First-principles data

Formula & Space group & Theory & Remark & Energy of mixing from YCd4SbO4 and YCd4SbS4 in the P4/mmm structure [meV/atom] \\
\hline
tetragonal YCd$_4$SbSO$_3$ & P4mm, No. 99 & GGA-PBE & doubtful: the cell and its end members may not have kept one structure & 49.88 \\